First-principles data

We ran PET-OMAD-S (machine-learned potential) on KI2 (potassium iodide) (C2/m, #12) and found that its formation energy is -1.1 eV/atom.
We ran DFT-HSE06 on Zr2RuSi2 (zirconium ruthenium silicide) (Immm, #71) and found that its formation energy is -1.0 eV/atom.
We ran WC on Nb4GeSiN2 (P-6m2, #187) (remark: doubtful: it includes the strain energy of another functional's geometry) and found that its formation energy is -0.8 eV/atom.
We ran revTPSS on Co2GaGe (cobalt gallium germanide) (Fm-3m, #225) and found that its formation energy is -0.3 eV/atom.
We ran DFT-HSE06 on the Ba-Pt-Ni compound BaPt3Ni2 (P6/mmm, #191) and found that its formation energy is -0.4 eV/atom.
We ran DFT (LDA) on the Cs-Sr-Mg-Bi compound Cs2SrMgBi2 (P-4m2, #115) and found that its formation energy is -0.7 eV/atom.
We ran DFT (LDA) on RbN3 (P4/mmm) and found that its formation energy is -0.4 eV/atom. As measured, RbN3 (I4/mcm) has a formation enthalpy of -0.42 kJ/mol, or -0.0011 eV/atom (298 K).
We ran SCAN on ScAlSb2S6 (R3m, #160) (remark: doubtful: it includes the strain energy of another functional's geometry) and found that its formation energy is -0.9 eV/atom.
We ran DFT-PBEsol on Ti4V4C3N (I4mm, #107) and found that its formation energy is -0.8 eV/atom.
When YHTeSe (Pm, #6) is calculated with DFT (LDA) (remark: doubtful: it includes the strain energy of another functional's geometry), the formation energy is -1.0 eV/atom.
When K2TlTaSe4 (potassium thallium tantalum selenide) (I-42m, #121) is calculated with TM, the formation energy is -0.9 eV/atom.
When Ga3BN3As (P3m1, #156) is calculated with DFT-PBEsol, the formation energy is -0.4 eV/atom.
When TiNb2AlC3 (R3m) is calculated with MACE-MPA-0 (machine-learned potential), the formation energy is -0.3 eV/atom.
When Rb2CaThO4 (rubidium calcium thorium oxide) (P2/m, #10) is calculated with r²SCAN+rVV10, the formation energy is -2.9 eV/atom.
When ScNbO4 (scandium niobium oxide) (C2/m, #12) is calculated with SCAN (remark: doubtful: it includes the strain energy of another functional's geometry), the formation energy is -3.3 eV/atom.
We ran DFT-r2SCAN on In2Bi (P63/mmc) and found that its formation energy is 0.0 eV/atom.
We ran DFT-PBEsol on the Zr-Cu-Ga compound ZrCu2Ga (P63/mmc, #194) and found that its formation energy is -0.4 eV/atom.
We ran DFT-PBEsol on RbIrS2 (rubidium iridium sulfide) (R3m, #160) and found that its formation energy is -0.7 eV/atom.
We ran PET-OMat-S (machine-learned potential) on YPd2AlGa2 (P-3m1) and found that its formation energy is -0.8 eV/atom.
When Co2NiCdN (cobalt nickel cadmium nitride) (P4/mmm, #123) is calculated with SCAN (remark: doubtful: it includes the strain energy of another functional's geometry), the formation energy is 0.0 eV/atom.
We ran vdW-DF3-opt2 on HfSSe (P-3m1, #164) and found that its formation energy is -1.6 eV/atom.
When CoNi2Ge3 (cobalt nickel germanide) (P4/mmm, #123) is calculated with DFT (LDA) (remark: doubtful: it includes the strain energy of another functional's geometry), the formation energy is -0.1 eV/atom.
We ran DFT (LDA) on Rb2NaRhBr6 (rubidium sodium rhodium bromide) (P-3m1, #164) and found that its formation energy is -1.5 eV/atom.
When the Ba-Mg-Pd-Cd compound BaMgPd2Cd2 (P-3m1, #164) is calculated with r²SCAN-L, the formation energy is -0.5 eV/atom.